First-principles data

Calculations on a neutral Ta vacancy in LiTaO2 (P63/mmc) (Ta-rich) with r²SCAN yield an energy of formation of 2.87 eV.

Calculations on MnBe2P2 (P-3m1, No. 164) with r²SCANh yield a theoretical band gap of 0.65 eV.

Calculations on Ti6Mo2N9 (Immm, No. 71) with r²SCAN yield an area-averaged γ of the equilibrium crystal shape (ECS) of 1.15 J/m², a Wulff area fraction of the main facet family of 70 %, a degree of flatness of the equilibrium particle shape of 1, an elongation of the Wulff shape of 1.17, a sphericity (Wulff construction) of 0.80 and a ΔEf (5 nm particle) of -1.377 eV/atom.

Calculations on a (111)-oriented surface of HfZn2Al (P4/mmm, No. 123) with r²SCAN yield a γ_surf of 1.89 J/m².

Calculations on InIr3Te2S3 (P2_12_12_1, No. 19) with r²SCAN+rVV10 yield an E_form of -0.40 eV/atom.

With r²SCAN, we obtain for Cu2MgTiO4 (C2/m, No. 12) an EST (electron) of 0.05 eV and an electron polaron level below the CBM of 0.42 eV.

With r²SCAN, we obtain for ScGa6 (P4/nbm, No. 125) a shear modulus μ of 44 GPa and a tensile modulus of 111 GPa.

With r²SCAN+rVV10, we obtain for RbSc13Ti6S32 (P2/m, No. 10) an E_form of -1.92 eV/atom.

Calculations on La16Ti15ReGe16 (I-42m, No. 121) with GGA-PBEsol yield a volume of 22.2 A^3/atom.

With the study of doping limits (r²SCAN, against HSE06's band edges), we obtain for Mg11GeSe8S4 (R-3m) a p-type pinning level E_pin − E_VBM of -0.18 eV and an n-type Fermi-level pinning position below the conduction band edge of 1.77 eV.

Calculations on the neutral point defect V_N in CaGd3Tb4N8 (R-3m, No. 166) (N-rich limit) with r²SCAN yield an energy of formation of -0.23 eV.

With GGA-PBEsol, we obtain for the neutral point defect V_Ni in Ti6Ni17Ge4Si3 (I4mm, No. 107) (Ni-rich limit) an energy of formation of 0.25 eV.

Calculations on pyrite-type CdSe2 (Pa-3, No. 205) with r²SCAN+rVV10 yield a volume of 24.4 A^3/atom.

Calculations on a (311)-oriented surface of HoErB8 (Cmmm, No. 65) with r²SCAN+rVV10 yield a γ_surf of 2.38 J/m².

With DD-r²SCANH with spin-orbit coupling, we obtain for LiZn6IO4F12 (Pmmm) a DD-r²SCANH direct–fundamental gap difference Eg,dir − Eg of 0.00 eV.

With r²SCAN+rVV10, we obtain for ScInSe2 (R-3m, No. 166) an E_form of -1.36 eV/atom.

With r²SCAN, we obtain for LaNb3O6 (P63/mcm) a shear modulus μ of 92 GPa and a tensile modulus of 233 GPa.

With r²SCAN, we obtain for KCo3Al6Si2 (P4mm, No. 99) a maximum on-site magnetic moment of 0.61 Bohr magnetons, a μ_0M_s of 0.00 T, an absolute spin polarisation at the Fermi level of 0.00 % and an energy gain of the FM state over the most stable alternative spin configuration of -8 meV per magnetic atom.

With r²SCAN+rVV10, we obtain for the (100) surface of BaTaO3 (Pm-3m) a γ_surf of 1.52 J/m².

With r²SCAN, we obtain for La3InHf5Se3S10 (C2/m, No. 12) a shear modulus μ of 19 GPa and a tensile modulus of 51 GPa.

With r²SCAN, we obtain for monoclinic gallium(III) sulfide (Cc, No. 9) a theoretical density of 3.56 g/cc, a formation energy with respect to competing phases of -32 meV per atom and a cohesive energy per atom of 3.70 eV/atom. Measurements on it find a density of 3.7 g/cm³ and a cohesive energy of 3.92 eV per atom (heats of formation).

With r²SCAN, we obtain for the point defect He_i in CsZr22Si16Te4 (Cmmm, No. 65) a binding energy of an extra helium atom to the host lattice of -0.03 eV, a volume occupied by a single inserted He atom of 1.3 Å^3 and a change in total magnetization of the cell upon insertion of one He atom of 0.00 Bohr magnetons.

Calculations on K2Nb2MoO6 (Amm2, No. 38) with G0W0 with spin-orbit coupling yield a theoretical band gap of 1.93 eV.

With GGA-PBEsol, we obtain for a (010)-oriented surface of V2ZnN (Cmcm, No. 63) a work function of 4.73 eV.